Computed values

- NaAg4I5 [I4/mmm, no. 139]: AM05 calculated energy gap 0.80 eV
- LaCuZn2Al [Imm2, no. 44]: hybrid DFT (HSE06) calculated energy gap 0.00 eV